DFT results

Q: What does LAK ΔSCF on r2SCAN geometries give for an O atom (neighbours Zn at 1.94 Å (which has 4 O), Zn at 1.97 Å (4 O), In at 2.29 Å (5 O), In at 2.47 Å (6 O); 1.57 Å from the defect) at an O vacancy holding one H (charge -1; as H on metal; the missing O was bonded to 2 In and 2 Zn; nearest metals Zn at 1.8 Å, In at 2.0 Å, In at 2.3 Å, Zn at 2.4 Å and Zn at 3.3 Å) in a-InZnO (In:Zn = 1:3) (remark: not checked against measurements; a learned potential made the glass; it may ionize in a larger cell; metals trap two of the electrons, and in HSE06 such forms are almost never as stable as charge +1; without the cell's charged background, about 0.2 eV higher per unit of positive charge)?
A: The O 1s binding energy relative to the average for oxygen in the defect-free film is -0.73 eV.

Task: estimate the r2SCAN ΔSCF result for an O atom (neighbours Ga at 1.82 Å (which has 3 O), Ga at 1.94 Å (5 O), In at 2.08 Å (6 O); 2.68 Å from the defect) at interstitial H (charge -1; as H on metal; nearest metals Ga at 1.6 Å, Zn at 1.7 Å, In at 3.3 Å, Ga at 3.4 Å and In at 3.4 Å) in a-InGaZnO4 (low density, 5.24 g/cc) (remark: not checked against measurements; a learned potential made the glass; usually not the lowest form at this charge; without the cell's charged background, about 0.2 eV higher per unit of positive charge).
Answer: O 1s binding energy relative to the average for oxygen in the defect-free film -0.40 eV

Q: What does RPBE ΔSCF on r2SCAN+rVV10 geometries give for an O atom (bonded to H and C, and to Si of the surface) of intact adsorbed MeOH on bare CoSi2(111), ending in a Si-Co-Si trilayer (coverage 0.91 per nm²) (remark: not checked against measurements)?
A: The core-level O 1s binding-energy shift (relative to O bonded to H and C in gaseous MeOH, after adding the adsorbate-free surface's work function) is 0.13 eV.

Q: What does HSE06 ΔSCF on r2SCAN geometries give for Bi substituting for Ga in monoclinic Ga2O3 (charge 0, on the Ga site with 6 O at 1.94 to 2.07 Å, atom: O with 2 Ga at 1.81 Å and 1 Bi at 2.22 Å, 2.2 Å from the defect) (remark: such values missed their lab check)?
A: The O 1s binding energy shift with respect to the corresponding site in the pristine bulk is -0.58 eV and the O 1s XPS chemical shift vs. the mean of all oxygen sites in the defect-free crystal is -0.45 eV.

Task: estimate the PBEsol ΔSCF on r2SCAN+rVV10 geometries result for an O atom (bonded to C, and to Hf of the surface) of intact adsorbed acetic acid on bare m-HfO2(-111) surface (adsorbed at an areal density of 0.76/nm²) (remark: not checked against measurements; at best metastable, as a reacted form is lower).
Answer: O 1s core-level shift with respect to C-bound O in gaseous AcOH -1.89 eV

Task: estimate the HSE06 ΔSCF on r2SCAN geometries result for Zn substituting for Si in α-quartz SiO2 (P3221) (charge -2, atom: O with 1 Si at 1.56 Å and 1 Zn at 1.92 Å, 1.9 Å from the defect) (remark: such values missed their lab check).
Answer: change in oxygen 1s binding energy from its perfect-crystal value -4.31 eV

Q: What does HSE06 ΔSCF on r2SCAN geometries give for an O atom (neighbours Zn at 1.93 Å (which has 3 O), In at 2.03 Å (5 O), In at 2.06 Å (5 O); 2.8 Å from the defect) at interstitial H (charge -1; as H on metal; nearest metals Zn at 1.6 Å, Zn at 1.7 Å, Ga at 3.1 Å, In at 3.3 Å and In at 3.3 Å) in a-In–Ga–Zn–O with cation ratio In:Ga:Zn = 3:1:2 (remark: not checked against measurements; a learned potential made the glass; usually not the lowest form at this charge; without the cell's charged background, about 0.2 eV higher per unit of positive charge)?
A: The O 1s binding energy relative to the average for oxygen in the defect-free film is -0.42 eV.

Task: estimate the HSE06 ΔSCF on r2SCAN geometries result for an O atom (of a hydroxyl; neighbours In at 2.20 Å (which has 6 O), In at 2.23 Å (6 O), In at 2.29 Å (6 O); H at 0.995 Å; 1.0 Å from the defect) at interstitial H (charge +1; as a hydroxyl; nearest metals In at 2.6 Å, In at 2.7 Å, In at 2.7 Å, In at 2.8 Å and In at 3.0 Å) in a-InZnO (In:Zn = 5:1) (remark: a learned potential made the glass; without the cell's charged background, about 0.2 eV higher per unit of positive charge).
Answer: O 1s binding energy relative to the average for oxygen in the defect-free film 1.93 eV

Task: estimate the LAK ΔSCF on r2SCAN geometries result for an O atom (bonded to 5 Ti at 2.05 to 2.23 Å; 0.1 Å from the defect's centre; in the electrode's outer plane) at an N vacancy (in the electrode's outer plane) in a stack of amorphous HfO2 between TiN(001) electrodes with 5.2 more O per nm² (remark: atoms' shifts narrowly missed their lab check; one small model of the interface; the stack has a lower, rebuilt form; atoms move off their sites).
Answer: O 1s CLS vs. the same atom with the defect absent 1.12 eV

Task: estimate the HSE06 ΔSCF on r2SCAN geometries result for an O atom (neighbours Zn at 1.83 Å (which has 3 O), Zn at 1.92 Å (4 O), In at 2.12 Å (6 O), Zn at 2.50 Å (5 O); 3.26 Å from the defect) at an O vacancy holding one H (charge +1; as H on metal; the missing O was bonded to 1 In and 2 Zn; nearest metals Zn at 1.8 Å, In at 2.0 Å, Zn at 3.0 Å, Zn at 3.1 Å and Ga at 3.1 Å) in a-In–Ga–Zn–O with cation ratio In:Ga:Zn = 1:1:4 (remark: not checked against measurements; a learned potential made the glass; without the cell's charged background, about 0.2 eV higher per unit of positive charge).
Answer: O 1s binding energy relative to the average for oxygen in the defect-free film 0.13 eV

Task: estimate the r2SCAN ΔSCF on r2SCAN+rVV10 geometries result for an O atom (in CHO2; bonded to C, and to Zn of the surface) of reacted HCOOH (split into CHO2 (on Zn) and H (on O)) on fluorinated wurtzite ZnO(10-10), with 11.9 F per nm² (adsorbed at an areal density of 0.75/nm²) (remark: not checked against measurements; the surface is metastable, as it has a lower form; other products may be lower).
Answer: O 1s core-level shift with respect to C-bound O in gaseous HCOOH -0.11 eV, O 1s binding-energy shift excluding final-state relaxation, relative to O bound to C in gaseous HCOOH 1.78 eV and final-state contribution to the O 1s core-level shift relative to O bonded to C in gas-phase HCOOH -1.89 eV

Q: What does PBEsol ΔSCF on r2SCAN+rVV10 geometries give for an O atom (bonded to Mo, and to Al of the surface; one of 2 alike) of intact adsorbed MoO2Cl2 on clean Al(111) (adsorbed at an areal density of 0.91/nm²) (remark: not checked against measurements; partly dissociated, with a bond stretched by over 18%; at best metastable, as a reacted form is lower)?
A: The ΔE_B(O 1s) relative to Mo-bonded O in MoO2Cl2 gas with the surface's pre-adsorption work function added is -4.63 eV.

Task: estimate the r2SCAN ΔSCF on HSE06 geometries result for an O atom (bonded to 1 Si at 1.61 Å and 1 Hf at 1.93 Å with an angle of 169°; 0.7 Å into the amorphous HfSiO4 from the interface) in a stack of HfSiO4/Si(001) stack (remark: atoms' shifts narrowly missed their lab check; one small model of the interface).
Answer: ΔBE(O 1s) vs. the amorphous HfSiO4 interior mean -0.79 eV

Task: estimate the r2SCAN ΔSCF on HSE06 geometries result for an O atom (bonded to 1 Si at 1.68 Å and 2 Al at 1.84 to 2.10 Å; 1.8 Å from the defect's centre; 1.2 Å into the amorphous Al2O3 from the interface) at an O vacancy (charge 0; 0.2 Å into the amorphous Al2O3 from the interface) in a stack of Al2O3/Si(001) stack (remark: atoms' shifts narrowly missed their lab check; one small model of the interface; includes a wider rearrangement of the stack).
Answer: oxygen 1s binding energy minus its average over the interior of the amorphous Al2O3 lacking the defect -0.20 eV

Q: What does PBEsol ΔSCF on r2SCAN geometries give for the O–Mg complex (O_N–Mg_Al) in w-AlN (charge 0, atom: O with 3 Al at 1.89 to 1.91 Å and 1 Mg at 2.08 Å, part of the defect) (remark: such values missed their lab check)?
A: The O 1s binding energy minus that of oxygen substituting for nitrogen in charge state +1 is -0.82 eV.

Q: What does PBEsol ΔSCF on r2SCAN+rVV10 geometries give for an O atom (bonded to N, and to Mo of the surface) of intact adsorbed N2O on Mo(110), with half a layer of O in threefold hollows (2×1) (coverage 0.89 per nm²) (remark: not checked against measurements; at best metastable, as a reacted form is lower)?
A: The ΔE_B(O 1s) relative to N-bonded O in N2O gas with the surface's pre-adsorption work function added is -5.61 eV.

Task: estimate the PBEsol ΔSCF on r2SCAN geometries result for the O–O complex (O_C–O_C) in 4H-SiC (P63mc) (4H polytype, charge 0, on the C site with 4 Si at 1.88 to 1.90 Å, atom: O with 3 Si at 1.78 to 1.88 Å, part of the defect) (remark: such values missed their lab check).
Answer: O 1s binding energy minus that of oxygen substituting for carbon in charge state +2 -1.22 eV

Q: What does PBEsol ΔSCF on r2SCAN geometries give for Sn on Al's site in α-Al2O3 (R-3c) (charge -1, atom: O with 3 Al at 1.79 to 1.89 Å, 1 Sn at 2.16 Å and 1 O at 2.29 Å, 2.2 Å from the defect) (remark: such values missed their lab check)?
A: The change in oxygen 1s binding energy from its perfect-crystal value is -1.35 eV.

Task: estimate the r2SCAN ΔSCF on HSE06 geometries result for an O atom (bonded to 2 Ga at 1.82 to 1.90 Å and 1 Zn at 1.97 Å; 7.0 Å into the amorphous InGaZnO4 from the interface) in a stack of amorphous SiO2 on amorphous InGaZnO4 (model 2) (remark: atoms' shifts narrowly missed their lab check; one small model of the interface).
Answer: ΔBE(O 1s) vs. the amorphous InGaZnO4 interior mean -0.26 eV

Task: estimate the r2SCAN ΔSCF on HSE06 geometries result for an O atom (bonded to 3 Al at 1.74 to 1.93 Å; 4.2 Å into the amorphous Al2O3 from the interface) in a stack of a-ZrO2/a-Al2O3 stack (remark: atoms' shifts narrowly missed their lab check; one small model of the interface; includes this model's interface dipole).
Answer: ΔBE(O 1s) vs. the amorphous ZrO2 interior mean 1.03 eV

Task: estimate the r2SCAN ΔSCF result for an O atom (neighbours Ga at 1.82 Å (which has 4 O), Zn at 1.98 Å (4 O), Zn at 2.16 Å (4 O), Zn at 2.19 Å (5 O); 2.8 Å from the defect) at an O vacancy holding one H (charge +1; as H on metal; the missing O was bonded to 2 Ga and 2 Zn; nearest metals Ga at 1.9 Å, Zn at 2.1 Å, Zn at 2.5 Å, Ga at 3.0 Å and Zn at 3.1 Å) in amorphous In-Ga-Zn oxide (In:Ga:Zn = 1:3:6) (remark: not checked against measurements; a learned potential made the glass; without the cell's charged background, about 0.2 eV higher per unit of positive charge).
Answer: O 1s binding energy relative to the average for oxygen in the defect-free film -0.23 eV

Q: What does HSE06 ΔSCF on r2SCAN geometries give for the vacancy–Si complex (V_O–Si_Hf) in ordered Hf0.5Zr0.5O2 (Pc) (polar orthorhombic phase, Hf and Zr in alternate (001) planes, charge -2, on the O site with 2 Hf at 2.04 to 2.13 Å and 1 Zr at 2.17 Å, atom: O with 1 Si at 1.74 Å, 1 Hf at 2.08 Å and 1 Zr at 2.37 Å, 1.7 Å from the defect) (remark: such values missed their lab check)?
A: The O 1s binding energy shift with respect to the corresponding site in the pristine bulk is 0.28 eV and the O 1s XPS chemical shift vs. the mean of all oxygen sites in the defect-free crystal is 0.04 eV.

Q: What does r2SCAN ΔSCF on HSE06 geometries give for an O atom (bonded to 1 H at 0.96 Å and 1 Si at 1.60 Å with an angle of 121°; 7.5 Å into the amorphous SiO2 from the interface) in a stack of SiO2/Si(001) stack (structure 4) (remark: atoms' shifts narrowly missed their lab check; one small model of the interface)?
A: The ΔBE(O 1s) vs. the amorphous SiO2 interior mean is 0.03 eV.

Task: estimate the r2SCAN ΔSCF on HSE06+D3(BJ) geometries result for an O atom (bonded to 3 Hf at 2.00 to 2.30 Å; 3.5 Å from the defect's centre; 6.7 Å into the amorphous HfO2 from the interface) at an O vacancy (charge +2; 6.1 Å into the amorphous HfO2 from the interface) in a stack of 1L MoS2 covered by amorphous HfO2 (remark: atoms' shifts narrowly missed their lab check; one small model of the interface; includes a wider rearrangement of the stack).
Answer: oxygen 1s binding energy minus its average over the interior of the amorphous HfO2 lacking the defect 0.39 eV